WC run on K2NiF4-type ZrBa2O4, point defect Sr_Zr, 1 out of 5 (remark: doubtful: it includes the strain energy of another functional's geometry) finished: substitution energy E_sub = 7.90 eV
MACE-MPA-0 (machine-learned potential) run on AuCs4HCl2 (P2/m, #10), point defect Se_Cl (site 1 of 2), 1 out of 8 finished: substitution energy E_sub = 1.58 eV
DFT (PBEsol) run on Ga3AlP3Sb (Pmm2), neutral Ga-on-Sb antisite, 32-atom cell, from the pure elements (remark: doubtful) finished: defect formation enthalpy ΔHf = 0.65 eV
r2SCAN+SOC run on (010)-oriented ordered W0.5Mo0.5GeSi surface (Amm2, #38), film 9.2 angstroms in thickness (remark: doubtful) finished: average DOS within approximately ±0.2 eV of the Fermi level = 0.430 states/eV per atom
vdW-DF3-opt2 run on Ag2Ca4CN (Amm2, #38) (remark: doubtful: it includes the strain energy of another functional's geometry) finished: excess enthalpy over a mechanical mixture of Cmcm Ca2AgN and Cmcm Ca2AgC = 2.888 meV per atom
TM run on TaCu2Al (P4/mmm), (110) surface, 8.1 Å film (remark: doubtful: it includes the strain energy of another functional's geometry) finished: surface formation energy = 2.25 J/m2
HISS run on MgRhCo2C (Pmmm), Li substituting for Mg, 1 in 6 (remark: doubtful: the cells may be in different spin or electronic states, so their differences needn't come from the stated change) finished: average DOS within approximately ±0.4 eV of the Fermi level = 0.235 states/eV per atom, spin polarization near the Fermi level = 8.00 %, total spin magnetic moment of the cell = 19.67 μ_B, largest on-site spin moment = 1.836 μ_B
BEEF-vdW run on intermetallic Cu6Zn (R-3, #148), point defect Hg_Zn, 1 out of 4 (remark: doubtful: it includes the strain energy of another functional's geometry) finished: substitution energy E_sub = 1.20 eV
r2SCAN+D3(BJ) run on 1T-SiTe2 (P-3m1), Nb substituting for Si, 1 in 18 (remark: doubtful) finished: average DOS within approximately ±0.4 eV of the Fermi level = 0.363 states/eV per atom
r2SCAN meta-GGA run on (110)-oriented Ga2Cs2As2O surface (C2/m, #12), film 11.4 angstroms in thickness finished: surface formation energy = 0.35 J/m2
r2SCAN meta-GGA run on intermetallic MoFeRh14 (P4/mmm, #123), point defect Pd_Rh (site 2 of 5), 1 out of 28 (remark: doubtful) finished: unit-cell parameter a = 5.392 Å, c-axis lattice parameter = 7.591 Å, ⟨d⟩ from the doped site to its 12 NNs = 2.724 Å, ΔV_atom/V_atom = 0.249 %
r2SCAN meta-GGA run on (100)-oriented HgCdOSe surface (Pca21, #29), film 10.0 angstroms in thickness finished: valence band maximum below the vacuum level = 5.64 eV